First-principles data

According to PBEsol+DMFT, the (110) face of cubic Y₂RuCo [Fm-3m] (9.4 Å film) has a theoretical band gap of 0.00 eV. According to DFT-r2SCAN, the (100) face of tetragonal TaW₄Mo₄ [I4/mmm] (9.5 Å film) has a theoretical band gap of 0.00 eV. At the DFT-HSE06 level, SrMgPdSi2 [I-4m2] shows a theoretical band gap of 0.00 eV. According to DFT-HSE06, cubic LiCu₃ZrTe₄ [P-43m] has a theoretical band gap of 2.14 eV. According to DFT-HSE06, the (110) face of tetragonal Y₃ScAl₄ [P4/mmm] (9.9 Å film) has a theoretical band gap of 0.00 eV. At the DFT-HSE06 level, the (100) surface of LaAu2ZnAl [I-4m2] (4.2 Å film) shows a theoretical band gap of 0.00 eV. According to HSE12s, orthorhombic BeZnS₂ [Pmn2₁] has a theoretical band gap of 3.92 eV. At the DFT-r2SCAN level, the (010) face of monoclinic Ag₂Cr₂SiS₆ [C2/m] (5.1 Å film) (remark: not the ground state) shows a theoretical band gap of 0.00 eV. According to DFT-HSE06, a thin film exposing the (110) face of TiTaMn (about 11 Å thick) has a theoretical band gap of 0.00 eV. At the DFT-HSE06 level, low cristobalite (silica) shows a theoretical band gap of 7.42 eV. In the lab, SiO2 (phase not stated) shows a band gap of 9.0 eV (indirect). At the DFT-HSE06 level, cubic NbCo₃C₄ [Pm-3m] shows a theoretical band gap of 0.00 eV. At the HISS level, a sheet of PbMnBr4 [P2/m] (3 layers) shows a theoretical band gap of 4.09 eV.